Calculated properties

Crystal & Symmetry & Case & Functional & Remark & Result \\
\hline
VS (vanadium monosulfide) & P-6m2 & neutral point defect B$_\text{i}$, 36-site supercell & HSEsol & - & D(E) averaged from about 0.4 eV below to about 0.4 eV above E$_F$ 0.496 states/eV per atom \\
Co-Ni compound CoNi$_7$ & Fm-3m & point defect Pt$_\text{Ni}$ (next to 12 Ni), 1 of 28 replaced & r²SCAN+rVV10 & - & D(E) averaged from about 0.4 eV below to about 0.4 eV above E$_F$ 0.992 states/eV per atom; spin polarisation of the electronic states near the Fermi level -71.10 %; total spin magnetic moment of the cell 27.36 μ_B; maximum local spin moment 1.961 μ_B \\
calcium platinum aluminum silicide Ca$_2$Pt$_3$AlSi$_4$ & C222 & point defect Pd$_\text{Pt}$ (4-fold site), 1 of 9 replaced & rev-vdW-DF2 & - & D(E) averaged from about 0.4 eV below to about 0.4 eV above E$_F$ 0.355 states/eV per atom \\
potassium strontium niobium oxide KSrNb$_2$O$_6$ & Cmmm & - & HSE03 & - & D(E) averaged from about 0.4 eV below to about 0.4 eV above E$_F$ 0.166 states/eV per atom \\
V-Pd compound VPd$_3$ & Pm-3m & point defect Zr$_\text{V}$, 1 of 8 replaced & r2SCAN & not the ground state & D(E) averaged from about 0.4 eV below to about 0.4 eV above E$_F$ 0.782 states/eV per atom; spin polarisation of the electronic states near the Fermi level 60.39 %; total spin magnetic moment of the cell 10.5 μ_B; maximum local spin moment 1.786 μ_B \\
zirconium titanium niobium nitride ZrTi$_2$Nb$_2$N$_5$ & I4mm & point defect As$_\text{N}$ (next to 5 Ti and 1 Zr), 1 of 25 replaced & optPBE-vdW & - & D(E) averaged from about 0.4 eV below to about 0.4 eV above E$_F$ 0.370 states/eV per atom \\
Ru-Sn compound RuSn$_2$ & I4/mcm & point defect Mn$_\text{Ru}$, 1 of 8 replaced & HSE12s & - & D(E) averaged from about 0.4 eV below to about 0.4 eV above E$_F$ 0.287 states/eV per atom; spin polarisation of the electronic states near the Fermi level -1.34 %; total spin magnetic moment of the cell 6.973 μ_B; maximum local spin moment 4.472 μ_B \\
Y-Tl compound Y$_3$Tl & R-3m & at a (111) biaxial strain of +0.75% & r2SCAN & - & D(E) averaged from about 0.4 eV below to about 0.4 eV above E$_F$ 1.241 states/eV per atom \\